First-principles data

We ran PBEsol on the silicon vacancy on the silicon-terminated (112) face of MoSi₂ (C11b) (topmost atoms moved to the most favorable positions found, as-cut periodicity retained) (remark: the same calculation in r2SCAN missed its lab check on pure metals' adatoms; may depend on the cell's size; this form of the face wouldn't be stable in equilibrium; may not be converged with the cell's size) and found that its ΔEf + ΔEm for diffusive transport along [11-1], stoichiometric crystal at 300 °C is 1.97 eV and its activation energy for diffusion perpendicular to [11-1] (formation + migration), stoichiometric crystal at 300 °C is 1.09 eV.